First-principles data

HSE06-D3(BJ)//r2SCAN+rVV10 run on amorphous HfO2 with 6.7 OH per nm², reaction OH* + BuSH → SBu* + H2O (BuSH = butanethiol), 1.19 nm² cell (remark: not checked against measurements; one patch of a glass that a learned potential made) finished: final-state energy with products adsorbed, relative to reactants at infinite separation = -1.21 eV, ΔE, separated reactants → separated products = -0.36 eV, gaseous product desorption energy = 0.85 eV
RPBE//r2SCAN+rVV10 run on clean TiN(100), reaction MoO2(acac)2 → MoO2(acac)* + acac* (MoO2(acac)2 = bis(acetylacetonato)dioxomolybdenum), 1.78 nm² supercell (remark: not checked against measurements) finished: final-state energy with products adsorbed, relative to reactants at infinite separation = -1.43 eV